{"formula": "rocksalt SnSe", "case": "[110] axis strained uniaxially by +1.2%", "xc": "GGA-PBEsol", "theoretical density [g/cm3]": 6.221, "nearest-neighbor distance averaged over all atoms [Å]": 2.972, "minimum first-shell distance around Se [Å]": 2.972, "longest Se bond length in the first coordination shell [Å]": 2.980, "average lateral strain [%]": -0.385, "measured": "unstrained SnSe (Pnma): density = 6.179 g/cm³"}
{"formula": "LuZnAl", "sg": "Imma", "case": "on the lattice of LaZnAl", "xc": "GGA-PBEsol", "direction-averaged Drude plasma frequency [eV]": 5.014, "direction-averaged ρλ [10⁻¹⁶ Ω m²]": 12.09}